rev-vdW-DF2 run on Cu2SnGeO6 (Pmm2, No. 25), (001)-plane biaxial strain: -1.5% finished: calculated Eg = 0.0 eV
TASK run on B20 CrGe (P213, No. 198), pressure: 6 GPa finished: calculated Eg = 0.0 eV